Simulation summary

At the mBEEF level, MnNi4Cu3 (#123) (remark: doubtful: it includes the strain energy of another functional's geometry) shows a formation energy from the elements of -0.01 eV atom⁻¹.
According to DFT-PBEsol, TiCo3 (#139) has a D_calc of 8.418 g/cc, a unit-cell parameter a of 3.537 Å and a mean separation ⟨d⟩ between titanium and its 12 closest neighbors of 2.503 Å.
At the DFT (LDA) level, TiGe (#62) shows a density of states within about 0.4 eV of the Fermi energy of 0.457 states/eV per atom.
According to HSE03, Mg4Co2Zn3Cd3 (R-3m) (1 + 1 superlattice) has a density of states within about 0.4 eV of the Fermi energy of 0.252 states/eV per atom, a degree of spin polarisation around EF of -17.87 % and a maximum atom-resolved spin moment of 1.922 μB.
According to DFT (r2SCAN), WPtAl (#129) has a V/N of 15.2 A^3/atom.
At the DFT-PBEsol level, ScTlCu2O4 (P-3m1) (1 + 1 superlattice) shows a density of states within about 0.4 eV of the Fermi energy of 0.524 states/eV per atom.
At the DFT (r2SCAN) level, Pb3SnSe4 (#25) shows a formation energy from the elements of -0.61 eV atom⁻¹.
According to DFT-PBEsol, VCrPt2 (#123) (superlattice with 2/2 periodicity) has a theoretical Eg of 0.00 eV.
At the DFT-PBEsol level, LaAgO2 (#13) shows a formation energy from the elements of -2.24 eV atom⁻¹.
At the DFT-PBEsol level, full-Heusler Fe2TiSi (remark: doubtful) shows a conduction-band effective mass of 0.85 m₀.
According to DFT (r2SCAN), MgZnSe2 (#113) (superlattice with 2/2 periodicity) has a hole effective mass mh* harmonically averaged over directions of 0.839 m₀.
According to PBEsol0, LaAuO3 (#40) has a median of the energy distribution of optical transitions of 9.075 eV.
At the r2SCAN+D3(BJ) level, a free-standing 2D crystal of Ag2BrI (two monolayers stacked with a 180° twist, iodine over hollow sites) shows a theoretical Eg of 1.66 eV.
According to SOGGA, Cu3Au-type TiIr3 has a formation energy from the elements of -0.72 eV atom⁻¹.
At the TASK level, HfTiGe2O8 (I-4) (1 + 1 superlattice) (remark: doubtful) shows a conduction-band effective mass of 7.83 m₀.
According to hybrid DFT (HSE06), Ba4GeP (#123) has a bulk modulus B0 of 27 GPa.